We ran r²SCAN+rVV10 on a surface Si atom (bonded to 4 Ni and Si, and to Si of the adsorbate; 0.1 Å above the adsorbate-free surface's top heavy atom) beside reacted SiH4 (split into SiH3 (on Ni and Si) and H (on Si)) on clean NiSi(010) (Pnma setting, b the shortest axis) (adsorption density 0.89 nm⁻²) (remark: the thin slab distorts; the surface is metastable, as it has a lower form; other products may be lower) and found that its d_min(Si–Ni) is 2.28 Å, its d_max(Si–Ni) is 2.65 Å, its bonded Si–Si distance is 2.48 Å and its Si–Si_ads bond length is 2.33 Å.